Calculated properties

Within PBEsol, IrNi5Cu2Al8 [No. 65] (+2% biaxial strain parallel to (001)) is found to have an average volume per atom of 12.6 Å^3/atom.
Within PBE+U, Na2Co2Si2O7 [No. 40] is found to have an average volume per atom of 12.9 Å^3/atom.
Within PBE+D3(BJ), ordered Ga0.75Al0.25P0.5As0.5 [No. 8] (+1.5% uniaxial deformation along [001]) is found to have an average volume per atom of 22.0 Å^3/atom.
Within PBEsol, K3TaNb2O9 [No. 99] is found to have an average volume per atom of 12.7 Å^3/atom.
Lu4PtCd [No. 216] was studied in SevenNet-0 (machine-learned potential), where its average volume per atom equals 25.1 Å^3/atom.
Within GFN1-xTB (tight binding), Ti2CN [No. 166] is found to have an average volume per atom of 9.5 Å^3/atom.
Ag2Cl [No. 164] was studied in revPBE+D3(BJ), where its average volume per atom equals 18.3 Å^3/atom.
ordered In0.5Ga0.5Te [No. 166] was studied in PBE, where its average volume per atom equals 28.2 Å^3/atom.